W2Ir3Zn [No. 123] was studied in DFT (r2SCAN), where its lattice constant a equals 2.801 Å and its lattice constant c equals 11.08 Å.
Si2S3 [No. 148] was studied in AK13, where its calculated band gap equals 1.28 eV.
Mg4La2IrRh [Amm2] was studied in hybrid DFT (HSE06) (remark: doubtful: it includes the strain energy of another functional's geometry), where its formation energy equals -0.54 eV/atom.
L12 Pt3In [No. 221] was studied in DFT (LDA), where its density of states within about 0.4 eV of the Fermi level equals 0.712 states/eV per atom.
A (101) slab of BaIn2Te4 [No. 125] (13.6 Å film) was studied in DFT (r2SCAN), where its ionization energy equals 5.44 eV.
The (110) surface of VRuCoGa [F-43m] (4.1 Å film) was studied in WC, where its work function equals 4.55 eV.
Within DFT (PBEsol), Y substituting for Ti (Y_Ti) in B11 TiAu (1 in 16) is found to have a density of states within about 0.4 eV of the Fermi level of 0.647 states/eV per atom.
A (110) slab of Tl4ZrTe4 [No. 12] (8.1 Å film) was studied in DFT (r2SCAN), where its ionization energy equals 4.72 eV.
AgAl7 [No. 166] was studied in hybrid DFT (HSE06), where its density of states within about 0.4 eV of the Fermi level equals 0.315 states/eV per atom.
FrBe2BO3F2 [No. 155] was studied in DFT (r2SCAN), where its lattice constant a equals 4.464 Å and its lattice constant c equals 22.02 Å.
The (100) surface of Y4Al2O [I4/mmm] (4.5 Å film) was studied in DFT (LDA) (remark: doubtful: it includes the strain energy of another functional's geometry), where its surface energy equals 1.22 J/m2.
Within DFT (PBEsol), MgCdSn2O6 [No. 146] is found to have a longitudinal speed of sound in a polycrystal of 5.927 km/s, a transverse speed of sound in a polycrystal of 3.081 km/s and an elastic Debye temperature of 446.7 K.
Within DFT (r2SCAN), CaRhBi [No. 62] is found to have a lattice constant a of 7.405 Å, a lattice constant b of 4.708 Å, a lattice constant c of 7.953 Å, a density of 8.433 g/cm³, a mean distance to the nearest neighbour of 2.863 Å and a shortest distance between two atoms of 2.732 Å.
Within DFT (LDA), a neutral Cu monovacancy (V_Cu) (next to 2 Al, 4 Cu and 5 Pt) in Pt4Cu3Al3 [No. 1] (30-atom cell) is found to have a density of states within about 0.4 eV of the Fermi level of 0.397 states/eV per atom.
A (110) slab of Fr2Pd3Te4 [No. 69] (11.9 Å film) was studied in DFT (PBEsol), where its surface energy equals 0.56 J/m2.
P substituting for O (P_O) in Cs4RhO4 [No. 12] (1 in 16) was studied in DFT (LDA), where its calculated gap between filled and empty levels equals 0.041 eV.
Ti6Cu4In5Pb [No. 38] was studied in r²SCAN+rVV10, where its density of states within about 0.4 eV of the Fermi level equals 0.675 states/eV per atom.
TaVCdBr6 [No. 8] was studied in rev-vdW-DF2, where its formation energy equals -0.92 eV/atom.
Within r²SCAN+SOC, a (10-10) slab of La3RhPt2In3 [No. 189] (13.3 Å film) is found to have a work function of 3.02 eV.
Within SCAN+rVV10, Bi substituting for Mn in rock-salt MnN [Fm-3m] (1 in 16) (remark: not the ground state; doubtful) is found to have a net spin moment of the cell of 56.77 μB.
A (100) slab of YAuO [No. 129] (5.7 Å film) was studied in SG4, where its electron affinity equals 2.91 eV.
A (11-20) slab of Ru2PtNiAl4 [No. 166] (6.3 Å film) was studied in HSE03, where its density of states within about 0.2 eV of the Fermi level equals 0.406 states/eV per atom.
Within OFR2, Sr2Cu4SnGe3 [P-4m2] is found to have a density of states within about 0.4 eV of the Fermi level of 0.418 states/eV per atom.
Within hybrid DFT (HSE06), V2IrC [No. 194] (remark: doubtful: it includes the strain energy of another functional's geometry) is found to have a formation energy of -0.68 eV/atom.
A neutral Ge antisite on the Cu site (Ge_Cu) (5-fold site) in CaCu2GaGe [No. 44] (25-atom cell) was studied in hybrid DFT (HSE06), where its density of states within about 0.4 eV of the Fermi level equals 0.263 states/eV per atom.
Within DFT (r2SCAN), RhCo2Ni2Al5 [No. 123] is found to have a formation energy of -0.72 eV/atom.
Li substituting for Nb (Li_Nb) in A15 Nb3Sn (1 in 24) was studied in SOGGA, where its density of states within about 0.4 eV of the Fermi level equals 1.010 states/eV per atom.
Within DFT (r2SCAN), Sn2Ge2S6SeTe [No. 8] is found to have a volume of 23.3 Å³/atom.
Within r²SCAN+D3(BJ)-ATM+SOC, a neutral Mo monovacancy (V_Mo) in Ti2MoRu [No. 123] (32-atom cell) is found to have a density of states within about 0.4 eV of the Fermi level of 0.888 states/eV per atom.
Experiment gives undoped YCuO2 (phase not stated) an optical gap of 3.5 eV. Re substituting for Y (Re_Y) in 2H-YCuO2 (1 in 8) was studied in DFT (PBEsol), where its calculated widest gap near the Fermi level equals 1.190 eV and its calculated gap between filled and empty levels equals 0.220 eV.
Within DFT (PBEsol), a (100) slab of LaCu2 [No. 141] (11.9 Å film) is found to have a density of states within about 0.2 eV of the Fermi level of 0.606 states/eV per atom.
Within DFT (PBEsol), TaNbC2 [P4/nmm] is found to have an elastic constant C33 of 787.0 GPa, an elastic constant C44 of 185.6 GPa, a Poisson's ratio (Hill average) of 0.215, a longitudinal speed of sound in a polycrystal of 7.567 km/s, a transverse speed of sound in a polycrystal of 4.559 km/s and an elastic Debye temperature of 675.4 K.